Calculated properties

formula & method & shortest adatom–In bond length at the saddle point of the hop with the lowest activation energy [angstrom] & saddle-point height over the outermost atom of the clean surface, lowest-energy hopping path [angstrom] & Bader charge at the saddle point of the lowest-barrier hop [e] & Hirshfeld spin moment (absolute value) of the diffusing adatom at the top of the lowest hopping barrier [μB] \\
\hline
single Cl adatom on clean InAs(110) & r2SCAN+rVV10 & 2.71 & 0.91 & -0.67 & 0.03 \\